Simulation summary

CuFeF6 in P-31c was studied in r2SCAN+U, where its density equals 4.27 g cm⁻³ and its E_compound − E_competing phases equals 12 meV per atom.

Y2Mg3PdSb4 in P-3m1 was studied in r2SCAN+rVV10, where its density equals 5.14 g cm⁻³, its E_compound − E_competing phases equals 82 meV per atom and its E_coh equals 3.80 eV per atom.

Within r²SCAN, SrGa2P2 in R-3m is found to have a density of 4.29 g cm⁻³, an E_compound − E_competing phases of 12 meV per atom and an E_coh of 3.64 eV per atom.

As measured, KFeS2 (C2/c) has a density of 2.563 g/cm³. Within r2SCAN+rVV10, potassium iron disulfide in C2/c is found to have a density of 2.74 g cm⁻³, an E_compound − E_competing phases of -45 meV per atom and an E_coh of 4.03 eV per atom.

Li4Pt2PbSi in I-42d (no spin) was studied in r²SCAN, where its density equals 9.24 g cm⁻³, its E_coh equals 3.77 eV per atom and its electronic density of states at the Fermi level N(E_F) equals 0.29 per eV per atom.

Within r2SCAN+rVV10, CdNi(CN)2 in P31m is found to have a density of 4.56 g cm⁻³ and an E_coh of 4.87 eV per atom.

Within GGA-PBE, Gd3MoO6 in R-3 is found to have a density of 7.45 g cm⁻³, an E_compound − E_competing phases of 113 meV per atom and an E_coh of 6.56 eV per atom.

Measurements on KBrO3 (R3m) find a density of 3270 kg/m³ (291 K). potassium bromate in R3m was studied in r²SCAN, where its density equals 3.28 g cm⁻³ and its E_compound − E_competing phases equals 140 meV per atom.

Ag3Au2In5Se10 in P1 was studied in r2SCAN+rVV10, where its density equals 6.38 g cm⁻³, its E_compound − E_competing phases equals 35 meV per atom and its E_coh equals 3.31 eV per atom.

Within r²SCAN, EuMnB4 in Cmmm is found to have a density of 6.84 g cm⁻³, an E_compound − E_competing phases of 43 meV per atom, an E_coh of 5.47 eV per atom and an electronic density of states at the Fermi level N(E_F) of 0.36 per eV per atom.

Experimentally, K2NaInAs2 (orthorhombic) has a density of 3.461 g/cm³ (calculated from X-ray cell). Within r2SCAN+rVV10, K2NaInAs2 in Ibam is found to have a density of 3.53 g cm⁻³ and an E_coh of 2.61 eV per atom.

Within GGA-PBE, U9Ge2C8 in I4/mmm is found to have a density of 13.11 g cm⁻³, an E_compound − E_competing phases of 34 meV per atom, an E_coh of 6.80 eV per atom and an electronic density of states at the Fermi level N(E_F) of 1.78 per eV per atom.

Within r²SCAN, BaAl2 in P4/nmm is found to have a density of 3.61 g cm⁻³, an E_compound − E_competing phases of 6 meV per atom, an E_coh of 3.36 eV per atom and an electronic density of states at the Fermi level N(E_F) of 0.24 per eV per atom.

Within r²SCAN, NaCuS2 in P4/nmm is found to have a density of 3.18 g cm⁻³, an E_compound − E_competing phases of 128 meV per atom and an E_coh of 3.26 eV per atom.

K2CaC4 in P42/nnm was studied in r²SCAN, where its density equals 1.46 g cm⁻³ and its E_coh equals 4.77 eV per atom.

When Ca2SiO4 (P-3m1) is measured, the density is 2.96 g/cm³ (α, 1773 K, X-ray powder diffraction). calcium orthosilicate in P-3m1 was studied in r²SCAN, where its density equals 3.16 g cm⁻³, its E_compound − E_competing phases equals 130 meV per atom and its E_coh equals 6.08 eV per atom.

Within r²SCAN, LiCoS2 in I-42d is found to have a density of 2.89 g cm⁻³, an E_compound − E_competing phases of 164 meV per atom, an E_coh of 3.78 eV per atom and an electronic density of states at the Fermi level N(E_F) of 0.70 per eV per atom.

Within r²SCAN, Cu2Co(CN)3 in Cmc21 is found to have a density of 3.78 g cm⁻³, an E_compound − E_competing phases of 425 meV per atom and an E_coh of 5.10 eV per atom.

Within r²SCAN, BaHg2CoO5 in I4/mcm is found to have a density of 8.76 g cm⁻³, an E_compound − E_competing phases of 234 meV per atom, an E_coh of 3.51 eV per atom and an electronic density of states at the Fermi level N(E_F) of 0.03 per eV per atom.

Within r²SCAN, Gd3Pd4 in R-3 is found to have a density of 10.11 g cm⁻³, an E_compound − E_competing phases of -2 meV per atom, an E_coh of 4.93 eV per atom and an electronic density of states at the Fermi level N(E_F) of 0.43 per eV per atom.

Within r²SCAN, CsTl4F5 in C2/m is found to have a density of 7.03 g cm⁻³ and an E_coh of 3.38 eV per atom.

RbTa2Se4 in P-6m2 (no spin) was studied in GGA-PBE, where its density equals 6.73 g cm⁻³, its E_coh equals 4.92 eV per atom and its electronic density of states at the Fermi level N(E_F) equals 0.37 per eV per atom.

CsLu2S2I3 in C2/m was studied in GGA-PBE, where its density equals 5.13 g cm⁻³, its E_compound − E_competing phases equals 39 meV per atom and its E_coh equals 4.07 eV per atom.

Li2CoO2 in Immm was studied in r²SCAN, where its density equals 3.51 g cm⁻³, its E_compound − E_competing phases equals 93 meV per atom and its E_coh equals 4.35 eV per atom.

Within r²SCAN, CsAuSc2S4 in P-3m1 is found to have a density of 4.66 g cm⁻³, an E_compound − E_competing phases of 80 meV per atom and an E_coh of 4.67 eV per atom.

Within r²SCAN, CaMnC in P4/nmm is found to have a density of 3.62 g cm⁻³, an E_compound − E_competing phases of 51 meV per atom, an E_coh of 4.41 eV per atom and an electronic density of states at the Fermi level N(E_F) of 0.24 per eV per atom.

Within r²SCAN, MoFeGe3 in P-4c2 is found to have a density of 7.76 g cm⁻³, an E_compound − E_competing phases of 221 meV per atom, an E_coh of 4.27 eV per atom and an electronic density of states at the Fermi level N(E_F) of 0.29 per eV per atom.

Cs2AgMnF6 in I4/mmm was studied in r²SCAN, where its density equals 5.17 g cm⁻³, its E_compound − E_competing phases equals 51 meV per atom and its E_coh equals 3.94 eV per atom.

Within r²SCAN, LiRuO2F2 in I41md is found to have a density of 4.79 g cm⁻³, an E_compound − E_competing phases of -16 meV per atom and an E_coh of 4.52 eV per atom.

MnRuAl in Cmmm was studied in GGA-PBE, where its density equals 7.58 g cm⁻³, its E_compound − E_competing phases equals 42 meV per atom, its E_coh equals 5.08 eV per atom and its electronic density of states at the Fermi level N(E_F) equals 0.48 per eV per atom.

Within r2SCAN+rVV10, NbVCl6 in P-31m is found to have a density of 3.06 g cm⁻³, an E_compound − E_competing phases of 25 meV per atom and an E_coh of 4.10 eV per atom.

Within r²SCAN, Zr3Co4Sn in I41/amd is found to have a density of 8.11 g cm⁻³, an E_compound − E_competing phases of 28 meV per atom, an E_coh of 5.24 eV per atom and an electronic density of states at the Fermi level N(E_F) of 0.25 per eV per atom.